r2SCAN gives trigonal RuMoSi$_4$C$_6$ in P3m1 a D$_{calc}$ of 4.777 g/cm^3, a ⟨d$_{NN}$⟩ of 1.904 Å, a length of lattice vector a of 3.099 Å, a cell length c of 15.94 Å and an average distance from the Ru site to its 4 nearest neighbors of 1.986 Å.